First-principles data

[G0W0@ωB97X-D3(BJ)//ωB97X-D3(BJ)] gaseous GeCl3(OSiMe3), name: trichloro(trimethylsiloxy)germane: binding energy of the occupied level numbered 7 from the HOMO, degenerate sets counted once = 14.6 eV, binding energy of the occupied level numbered 8 from the HOMO, degenerate sets counted once = 15.0 eV, binding energy of the occupied level numbered 9 from the HOMO, degenerate sets counted once = 15.0 eV, binding energy of the occupied level numbered 10 from the HOMO, degenerate sets counted once = 16.6 eV, binding energy of the occupied level numbered 11 from the HOMO, degenerate sets counted once = 18.8 eV
[G0W0@ωB97X-D3(BJ)//ωB97X-D3(BJ)] gaseous SiF2(NH3), name: amminedifluorosilicon: binding energy of the occupied level numbered 7 from the HOMO, degenerate sets counted once = 16.2 eV, binding energy of the occupied level numbered 8 from the HOMO, degenerate sets counted once = 18.3 eV, binding energy of the occupied level numbered 9 from the HOMO, degenerate sets counted once = 18.9 eV